compound & space group & system & method & EA [eV] \\
\hline
Ag$_2$TiO$_3$ (silver metatitanate) & C2/c, #15 & (110)-oriented surface, outermost layer Ag, subsurface O, from the bulk band edges & DFT-HSE06 & 4.05 \\
2H-AgFeO2 & P63/mmc & (10-11) surface, ending in half a plane of Fe over O, from the bulk band edges & r²SCAN+U & 3.18 \\
sillimanite (Al2SiO5) & Pnma & (100) surface, ending in 2 O over AlSi, from the bulk band edges & DFT-HSE06 & 3.00 \\
La3CuO6 & P2/m & (110) surface, ending in O over O and LaO, from the bulk band edges & DFT-HSE06 & 4.01 \\
Ba$_2$Zn$_2$B$_6$O$_{13}$ & P-1, #2 & (001)-oriented surface, outermost layer O, subsurface Zn, from the bulk band edges & DFT-HSE06 & 1.80 \\
CuInSiS$_4$ & I-4, #82 & (110)-oriented surface, outermost layer S, subsurface Si, from the bulk band edges & DFT-HSE06 & 4.00 \\
Mg$_3$ZnO$_4$ & Pmmm, #47 & (010)-oriented surface, outermost layer Mg$_2$O$_2$, subsurface MgZnO$_2$, from the bulk band edges & DFT-r2SCAN & 1.01 \\
Bi2MgO4 & C2/m & (001) surface, ending in O over Bi, from the bulk band edges & DFT-HSE06 & 2.72 \\
BaMg$_2$(PO$_4$)$_2$ & R-3, #148 & (0001)-oriented surface, outermost layer half a plane of Ba, subsurface O, from the bulk band edges & DFT-r2SCAN & -1.06 \\
Ag3FeF8 & P1 & (010) surface, ending in F over F and 2 Ag, from the bulk band edges & DFT-r2SCAN & 6.75 \\
Zn$_3$Mn$_3$O$_8$ & C2/m, #12 & (20-1)-oriented surface, outermost layer Zn, subsurface Zn and O, from the bulk band edges & DFT-HSE06 & 4.71 \\
Rb$_2$AgNbS$_4$ & Fddd, #70 & (001)-oriented surface, outermost layer Rb, subsurface 2 S, from the bulk band edges & DFT-HSE06 & 2.17 \\
C$_3$H$_8$Cl$_5$N$_2$NaO$_2$Os & P-1, #2 & (101)-oriented surface, outermost layer H, subsurface O, from the bulk band edges & DFT-HSE06 & 4.69 \\
AlGeP & P3m1, #156 & (10-11)-oriented surface, outermost layer Al, subsurface P, from the bulk band edges & DFT-r2SCAN & 4.54 \\
GaO (gallium(II) oxide) & Imm2, #44 & (110)-oriented surface, outermost layer O, subsurface Ga, from the bulk band edges & DFT-HSE06 & 3.30 \\
MgB$_7$ (magnesium heptaboride) & Imma, #74 & (110)-oriented surface, outermost layer 2 B, subsurface B, from the bulk band edges & DFT-r2SCAN & 3.91 \\